Simulation summary

With PET-MAD-S 1.6 (machine-learned potential), we obtain for Cs2TiSe3 (Cmcm) (+2% biaxial strain in the (010) plane, other dimensions held) a total energy per atom referenced to zero strain of 4.441 meV atom⁻¹ and a ⟨σ∥⟩ (tension positive) of 0.969 GPa.